## TiTaRu₂ (P4/mmm)
PET-MAD-S 1.6 (machine-learned potential) results
volume: 15.3 Å³ per atom

## yttrium niobate (Cmmm), at 1.5 GPa
PBEsol results
remark: without LO-TO splitting
highest zone-center phonon frequency: 793 cm⁻¹
experiment: YNbO4 (M fergusonite (monoclinic), C2/c) at ambient pressure: highest zone-centre phonon 832 cm⁻¹ (Raman-active modes only, Raman spectroscopy)

## In9Al2GaTe3Se9 (P31m)
PBE+D3(BJ) results
hole mass (harmonic mean over directions): 0.164 m_e

## alpha-CsSnI3 (Pm-3m), -1.6% uniaxial strain along [001]
PW91 results
calculated smallest direct gap: 0.388 eV

## AlBNAs (P6̄m2), -0.5% biaxial strain in the (0001) plane
SCAN results
hole mass (harmonic mean over directions): 0.236 m_e

## InMnO3 (P63/mmc), spins ferromagnetic
PBE results
net magnetic moment: 0.76 μB per atom

## FeIrMn₂ (Fm3̄m), -1% uniaxial strain along [001]
PBEsol results
net magnetic moment: 1.76 μB per atom

## Hf₂ZrS₂Se₄, two-dimensional crystal, +2.25% uniaxial strain in its plane, at right angles to a shortest lattice vector
PBEsol results
electron affinity: 5.08 eV